First-principles data

harmonic transition-state theory on rev-vdW-DF2 run on reaction Rh(acac)3* → Rh(CH3C(O)CHC(CH2)O)(acac)2* + H* on Rh(111) precovered with 3.8 NH per nm², 1.57 nm² cell, acac: acetylacetonate (remark: this method missed its lab check on clean surfaces' barriers; any barrier to entering the layer is left out; may be too fast, as any rise to the separated fragments isn't counted) finished: log10 of the unblocked reaction probability per gas-surface encounter at 300 °C (no blocking by the layer) = -0.2
harmonic transition-state theory on r2SCAN+rVV10//rev-vdW-DF2 run on surface reaction HCOOH(ads) → HCOO(ads) + H(ads) on Cp-covered Mo(110) (2.3 Cp nm⁻²), 1.75 nm² cell (remark: the same calculation in rev-vdW-DF2 missed its lab check on clean surfaces' barriers; any barrier to entering the layer is left out) finished: log10 of the unblocked reaction probability per gas-surface encounter at 300 °C (no blocking by the layer) = 0.0
harmonic transition-state theory on RPBE//rev-vdW-DF2 run on reaction Ru(EtCp)2* → Ru(cyclo[C(CHCH3)CHCHCHCH])(EtCp)* + H* on Ru(0001) precovered with 7.5 O per nm², 1.59 nm² cell (remark: the barrier may be too high, as the path starts above the reactants' lowest state; any barrier to entering the layer is left out; may be too fast, as any rise to the separated fragments isn't counted) finished: log10 of the unblocked reaction probability per gas-surface encounter at 300 °C (no blocking by the layer) = -19.8
harmonic transition-state theory on RPBE//rev-vdW-DF2 run on N₂H₄* dissociation to 2 NH₂* on the Ir(111) surface covered with 7.8 NH per nm², 1.03 nm² cell (remark: the barrier may be too high, as the path starts above the reactants' lowest state; the layer rearranges into a higher form than its reference, and a lower one may exist; any barrier to entering the layer is left out) finished: log10 of the unblocked reaction probability per gas-surface encounter at 300 °C (no blocking by the layer) = -13.6